{"formula": "Hf4PtCd", "sg": "C2/m", "case": "(100) surface, 17.3 Å film", "xc": "DFT-r2SCAN", "D(E) averaged from about 0.2 eV below to about 0.2 eV above E_F [states/eV per atom]": 0.819}
{"formula": "ZrSb", "case": "(001) slab, thickness ~8 Å, Ga replacing the outermost Sb atoms", "xc": "DFT-r2SCAN", "D(E) averaged from about 0.2 eV below to about 0.2 eV above E_F [states/eV per atom]": 0.598}
{"formula": "NiAs-type NiBi(10-10) slab", "case": "t_film = 14.5 Å", "xc": "DFT (LDA)", "D(E) averaged from about 0.2 eV below to about 0.2 eV above E_F [states/eV per atom]": 0.726}
{"formula": "K", "case": "(111) slab, thickness ~12 Å, Cs replacing the outermost K atoms", "xc": "DFT (LDA)", "remark": "doubtful", "D(E) averaged from about 0.2 eV below to about 0.2 eV above E_F [states/eV per atom]": 1.043}
{"formula": "Ni3Al4", "sg": "C2/m", "case": "(001) surface, 12.4 Å film", "xc": "DFT-PBEsol", "D(E) averaged from about 0.2 eV below to about 0.2 eV above E_F [states/eV per atom]": 0.529}
{"formula": "CdGeI6", "sg": "P312, #149", "case": "2D slab, 4 layers thick", "xc": "PBE+D3", "remark": "doubtful", "D(E) averaged from about 0.2 eV below to about 0.2 eV above E_F [states/eV per atom]": 0.378}
{"formula": "B2 MgAu(110) slab", "case": "t_film = 6.9 Å", "xc": "DFT (LDA)", "D(E) averaged from about 0.2 eV below to about 0.2 eV above E_F [states/eV per atom]": 0.357}
{"formula": "WC-type MoN", "sg": "P-6m2", "case": "(11-20) surface, 7.2 Å film", "xc": "DFT-PBEsol", "D(E) averaged from about 0.2 eV below to about 0.2 eV above E_F [states/eV per atom]": 0.680}
{"formula": "WAl5(10-10) slab", "sg": "P6322, #182", "case": "t_film = 4.2 Å", "xc": "revPBE", "D(E) averaged from about 0.2 eV below to about 0.2 eV above E_F [states/eV per atom]": 0.707}
{"formula": "ordered Ga0.5Al0.5", "case": "(10-10) slab, approx. thickness: 8 Å, orientation: {211} (parent cubic basis), substitution: Sn for outermost Al", "xc": "DFT-PBEsol", "D(E) averaged from about 0.2 eV below to about 0.2 eV above E_F [states/eV per atom]": 0.391}
{"formula": "CaBi2(001) slab", "sg": "Cmcm, #63", "case": "t_film = 11.3 Å", "xc": "AM05", "D(E) averaged from about 0.2 eV below to about 0.2 eV above E_F [states/eV per atom]": 0.639}
{"formula": "CoCu(11-20) slab", "sg": "P-6m2, #187", "case": "t_film = 8.6 Å", "xc": "RPBE", "D(E) averaged from about 0.2 eV below to about 0.2 eV above E_F [states/eV per atom]": 0.996, "spin polarization near the Fermi level [%]": -64.56, "maximum local spin moment [Bohr magnetons]": 1.830}
{"formula": "Pb", "sg": "Fm-3m", "case": "(001) surface, 12.3 Å film", "xc": "PW91", "remark": "doubtful: the k-mesh, or the interpolation on it, may be too coarse", "D(E) averaged from about 0.2 eV below to about 0.2 eV above E_F [states/eV per atom]": 0.620}
{"formula": "CoPt2Ni", "sg": "Pmmm", "case": "(110) surface, 4.3 Å film", "xc": "DFT-PBE", "D(E) averaged from about 0.2 eV below to about 0.2 eV above E_F [states/eV per atom]": 1.530, "spin polarization near the Fermi level [%]": -52.85, "maximum local spin moment [Bohr magnetons]": 1.991}
{"formula": "WZrSi2(010) slab", "sg": "Pmc21, #26", "case": "t_film = 15.0 Å", "xc": "DFT-PBE", "D(E) averaged from about 0.2 eV below to about 0.2 eV above E_F [states/eV per atom]": 0.680}
{"formula": "Nb2C", "case": "(10-10) slab, thickness ~8 Å, Mo replacing the outermost Nb atoms", "xc": "RPBE", "D(E) averaged from about 0.2 eV below to about 0.2 eV above E_F [states/eV per atom]": 0.776}
{"formula": "La3Ni2B2N3(100) slab", "sg": "I4/mmm, #139", "case": "t_film = 7.4 Å", "xc": "DFT-PBE", "D(E) averaged from about 0.2 eV below to about 0.2 eV above E_F [states/eV per atom]": 0.456}
{"formula": "ZnZr2", "sg": "I4/mmm", "case": "(101) surface, 9.5 Å film", "xc": "DFT-PBE", "D(E) averaged from about 0.2 eV below to about 0.2 eV above E_F [states/eV per atom]": 1.123}
{"formula": "MoSiC2(11-20) slab", "sg": "P3m1, #156", "case": "t_film = 4.7 Å", "xc": "DFT-PBE", "D(E) averaged from about 0.2 eV below to about 0.2 eV above E_F [states/eV per atom]": 0.484}
{"formula": "WIrO4", "sg": "Cmmm", "case": "(100) surface, 6.5 Å film", "xc": "DFT-PBEsol", "D(E) averaged from about 0.2 eV below to about 0.2 eV above E_F [states/eV per atom]": 0.513}
{"formula": "In2AsBi", "sg": "P4mm", "case": "sheet, 3 layers", "xc": "rev-vdW-DF2", "D(E) averaged from about 0.2 eV below to about 0.2 eV above E_F [states/eV per atom]": 0.312}
{"formula": "LaAuSb2(100) slab", "sg": "P4/nmm, #129", "case": "t_film = 4.4 Å", "xc": "DFT (LDA)", "remark": "doubtful", "D(E) averaged from about 0.2 eV below to about 0.2 eV above E_F [states/eV per atom]": 0.501}
{"formula": "Hf2ZrCN2(10-10) slab", "sg": "P-3m1, #164", "case": "t_film = 8.4 Å", "xc": "DFT-PBEsol", "D(E) averaged from about 0.2 eV below to about 0.2 eV above E_F [states/eV per atom]": 0.327}
{"formula": "fcc Au", "xc": "rSCAN", "D(E) averaged from about 0.2 eV below to about 0.2 eV above E_F [states/eV per atom]": 0.265, "Fermi velocity averaged over the Fermi surface [10⁵ m/s]": 14.43}
{"formula": "Na2Au2PbGe", "sg": "Cm", "xc": "DFT-r2SCAN", "D(E) averaged from about 0.2 eV below to about 0.2 eV above E_F [states/eV per atom]": 0.269}
{"formula": "NbTiN2(10-10) slab", "sg": "P-3m1, #164", "case": "t_film = 10.1 Å", "xc": "AM05", "D(E) averaged from about 0.2 eV below to about 0.2 eV above E_F [states/eV per atom]": 0.531}
{"formula": "high-temperature LaIr2Si2(100) slab", "case": "t_film = 8.4 Å", "xc": "DFT (LDA)", "D(E) averaged from about 0.2 eV below to about 0.2 eV above E_F [states/eV per atom]": 0.528}
{"formula": "ZrCuSiAs(100) slab", "sg": "P4/nmm, #129", "case": "t_film = 7.3 Å", "xc": "DFT-r2SCAN", "D(E) averaged from about 0.2 eV below to about 0.2 eV above E_F [states/eV per atom]": 0.426}
{"formula": "HfVSi", "sg": "P4/nmm, #129", "xc": "DFT (LDA)", "D(E) averaged from about 0.2 eV below to about 0.2 eV above E_F [states/eV per atom]": 0.460}
{"formula": "YGa2", "sg": "P6/mmm", "case": "(11-20) surface, 6.4 Å film", "xc": "DFT-PBEsol", "remark": "doubtful", "D(E) averaged from about 0.2 eV below to about 0.2 eV above E_F [states/eV per atom]": 0.820}
{"formula": "ordered W0.6Mo0.4(100) slab", "sg": "C2/m, #12", "case": "t_film = 12.8 Å", "xc": "revPBE", "D(E) averaged from about 0.2 eV below to about 0.2 eV above E_F [states/eV per atom]": 0.729}
{"formula": "TiAl2(010) slab", "sg": "Cmmm, #65", "case": "t_film = 18.2 Å", "xc": "DFT-PBEsol", "D(E) averaged from about 0.2 eV below to about 0.2 eV above E_F [states/eV per atom]": 0.465}